DFT results

* palladium nickel boride (PdNi2B) (Cmcm, no. 63), C(B), 1 in every 6 substituted: r²SCAN+SOC density of states within about 0.4 eV of the Fermi energy 0.645 states/eV per atom